Calculated properties

gaseous GaCl3(C2H4), name: trichloro(ethylene)gallium; binary-encounter-Bethe (BEB) theory on G0W0 levels//ωB97X-D3(BJ) (remark: not checked against measurements); total electron-impact ionization cross section Q_ion(12 eV): 0.183 Å²; total electron-impact ionization cross section Q_ion(15 eV): 2.42 Å²; total electron-impact ionization cross section Q_ion(20 eV): 6.65 Å²; total electron-impact ionization cross section Q_ion(30 eV): 12.4 Å²; total electron-impact ionization cross section Q_ion(50 eV): 17.0 Å²; total electron-impact ionization cross section Q_ion(70 eV): 17.9 Å²
gaseous hfac, name: the neutral radical of the hexafluoroacetylacetonato ligand; binary-encounter-Bethe (BEB) theory on Hartree-Fock orbitals with an ωB97M-V threshold (remark: not checked against measurements); total electron-impact ionization cross section Q_ion(12 eV): 0.0212 Å²; total electron-impact ionization cross section Q_ion(15 eV): 0.225 Å²; total electron-impact ionization cross section Q_ion(20 eV): 1.28 Å²